Simulation summary

When a lithium–vacancy defect pair (Li_Mg–Va_Mg) in rock salt magnesium oxide (charge -1, spin 1, about C2v symmetry, nucleus: Mg with 6 O at 2.02 to 2.20 Å, 2.2 Å from the atom with the most spin, mean of 2 alike) is calculated with DD-PBE0 on HSE06 geometries (remark: the isotropic part lacks core polarization), the isotropic hyperfine constant a(²⁵Mg) is 1.94 MHz and the ²⁵Mg axial hyperfine parameter b (A∥ = a + 2b) is -0.57 MHz.